DFT results

Task: estimate the HSE result for a sheet of Al3GaN3Sb (P3m1, No. 156) (thickness 1 layer) (remark: doubtful).
Answer: E_vac − E_F 4.70 eV

Task: estimate the r2SCAN+SOC result for a (010) slab of Ga2Ru2La2C (C2/m, No. 12) (10.6 Å thick film).
Answer: E_vac − E_F 3.53 eV